Relaxed structures from a DFT study of the aqueous cleavage of the W-O bond of WO2(OH)-OWO2OH (a cluster model of WO3) by acid hydrolysis with H3O⁺; 1 further explicit water, hydrolysis

They can include metastable forms and fragments. Learned potentials proposed many of the starting structures.

The reactants' complex (7 H, 9 O and 2 W atoms, charge +1, singlet), relaxed in B3LYP-D4 in a continuum of water:
18
pbc="F F F"
O -1.139 -1.951 -0.38
W -1.55 -0.485 -1.224
O -3.04 -0.731 -2.054
O -0.232 -0.124 -2.48
O -1.729 0.915 0.046
W -0.903 1.633 1.583
O -2.008 1.56 3.088
O -0.445 3.256 1.25
O 0.548 0.737 1.94
O 1.283 -1.461 0.698
O 2.236 -0.635 -1.562
H 0.723 -0.308 -2.23
H 0.401 -1.826 0.401
H -2.504 2.336 3.406
H 1.062 -0.634 1.233
H 1.74 -1.143 -0.161
H 2.758 -1.294 -2.051
H 2.799 0.156 -1.504

The products' complex (7 H, 9 O and 2 W atoms, charge +1, singlet), relaxed in B3LYP-D4 in a continuum of water:
18
pbc="F F F"
O -2.376 0.062 -0.01
W -1.46 -1.326 0.54
O -0.385 -0.814 1.96
O -2.655 -2.655 1.088
O -0.462 -1.839 -0.774
W 2.241 0.689 -0.356
O 1.862 0.649 1.495
O 3.824 1.27 -0.681
O 1.086 1.759 -1.116
O -1.433 1.927 -1.469
O 2.119 -1.018 -1.092
H -2.554 -3.589 0.828
H 0.448 -0.277 1.882
H -0.416 1.883 -1.33
H -1.748 2.792 -1.146
H 2.555 0.719 2.177
H 1.212 -1.423 -1.111
H -1.858 1.192 -0.886

The reactants' complex (7 H, 9 O and 2 W atoms, charge +1, singlet), relaxed in B3LYP-D4 in a continuum of water:
18
pbc="F F F"
O -0.56 0.36 2.01
W -1.182 0.207 0.237
O -2.737 -0.426 0.528
O -1.419 0.795 -1.54
O -0.237 -1.383 -0.183
W 1.454 -2.201 -0.323
O 1.727 -3.049 -1.973
O 2.644 -0.949 -0.163
O 1.66 -3.3 0.987
O 0.854 1.312 -0.19
O -1.697 2.28 0.621
H -0.778 1.386 -1.971
H 0.202 0.897 2.286
H 1.635 -4.014 -2.072
H 1.046 2.097 0.349
H 1.646 0.737 -0.136
H -2.309 2.722 0.005
H -1.948 2.529 1.528
